Computed values

HgCuS₂ (P6̄m2) was studied in PBE+D3(BJ) (remark: doubtful), where its density of states within about 0.4 eV of the Fermi energy equals 0.276 states/eV per atom.
Within LDA, NbMo2WS8 (P-6m2) (remark: doubtful) is found to have a density of states within about 0.4 eV of the Fermi energy of 0.188 states/eV per atom.